DFT results

CrHfO7Ti (P-1) by r2SCAN+rVV10 -> mass density 4.92 g/cm^3, E_hull (compound itself excluded from the hull) 9 meV/atom, energy of cohesion 6.37 eV atom⁻¹